Simulation summary

- Zr<sub>2</sub>TiS<sub>6</sub> in P-3m1, neutral Ti monovacancy (V<sub>Ti</sub>), 36-atom simulation cell, with respect to the elemental phases: rVV10 formation energy 6.9 eV
- ordered Sn<sub>1.5</sub>Si<sub>5.5</sub>C in P3m1: r²SCAN density of states within about 0.4 eV of the Fermi level 0.112 states/eV per atom
- TiMo<sub>3</sub> in Cmmm, (010)-oriented surface, 6.7-Å-thick slab: PET-OMAD-S (machine-learned potential) surface energy 2.7 J/m²
- In8Al in I4/mmm, (100) surface, 5.1 Å film: HSE06 density of states within about 0.2 eV of the Fermi level 0.504 states/eV per atom
- CaZrP in P4/nmm, (100)-oriented surface, 10.2-Å-thick slab: rVV10 work function 3.6 eV
- SnMoSe<sub>3</sub>Te in P3m1: HSEsol density of states within about 0.4 eV of the Fermi level 0.107 states/eV per atom
- MgVO<sub>3</sub> in Cmcm, Ru incorporated on the Mg sublattice (Ru<sub>Mg</sub>), on 1 of 6 sublattice sites: HSE06 calculated widest gap near the Fermi level 2.274 eV, calculated gap between filled and empty levels 2.274 eV, net spin moment of the cell 6 μB, largest spin moment on one atom 0.814 μB
- MgLaAgIn in F-43m: r²SCAN lattice constant a 7.366 Å
- Rh<sub>4</sub>Ni<sub>5</sub> in I4/mmm, (100)-oriented surface, 3.9-Å-thick slab: r²SCAN work function 4.4 eV
- Pb<sub>3</sub>SeTe<sub>2</sub> in Immm, (001)-oriented surface, 20.1-Å-thick slab: HSE06 calculated band gap 0.7 eV
- Sc<sub>2</sub>ZnN in Cmcm, (001)-oriented surface, 6.6-Å-thick slab: optB88-vdW calculated band gap 0.0 eV
- KLiCrO<sub>4</sub> in I-4: GGA-PBEsol lowest optical phonon at the zone centre (negative if imaginary) 40.74 cm⁻¹